DFT results

compound & space group & system & theory & remark & result \\
\hline
tetragonal LaCoZnGa₂ & I4̄m2 & - & DFT (PBEsol) & without LO-TO splitting & highest zone-center phonon frequency 235 cm⁻¹ \\
orthorhombic MgZr₃Au₂NiAl₂ & Amm2 & - & WC & - & density of states within about 0.2 eV of the Fermi level 0.649 states/eV per atom \\
monoclinic ordered MgS₀.₂₅Te₀.₇₅ & Cm & - & r2SCAN meta-GGA & doubtful: two programs disagree under PBEsol & lattice constant a 14.68 Å \\
hexagonal BaCdOPo & P6₃mc & +2.25% biaxial strain in the (10-10) plane & r2SCAN meta-GGA & - & energy relative to the unstrained cell 5.266 meV/atom; mean in-plane stress, positive in tension 1.220 GPa \\
tetragonal Sc₄Ru & I4/m & - & r2SCAN meta-GGA & - & density 4.307 g/cm³; mean distance to the nearest neighbour 2.748 Å; lattice constant a 8.134 Å; lattice constant c 3.273 Å; mean distance from the Sc site to its 12 nearest neighbours 3.176 Å \\
NaICl6 & R-3 & - & DFT (PBEsol) & without LO-TO splitting & highest zone-center phonon frequency 282 cm⁻¹ \\
rhombohedral ordered Sc₀.₂Ga₀.₄Al₀.₄N & R3m & -0.5% biaxial strain in the (0001) plane & HSE12 & - & lowest optical phonon at the zone centre (negative if imaginary) 65.10 cm⁻¹ \\
tetragonal SnCdSeTe & P4mm & - & DFT (PBEsol) & - & formation energy -0.36 eV per atom \\
Y3GaSe2 & Immm & - & MS-B86bl & - & density of states within about 0.2 eV of the Fermi level 0.213 states/eV per atom \\
SrRu2Ga3 & P6/mmm & on the lattice of CaRu2Ga3 & OFR2 & - & calculated band gap 0.00 eV \\
rhombohedral NaRhS₂ & R3̄m & - & HSE06 hybrid DFT & - & calculated band gap 2.02 eV \\
rhombohedral B₅N₂P₂Sb & R3m & - & HSE06 hybrid DFT & - & formation energy 0.19 eV per atom \\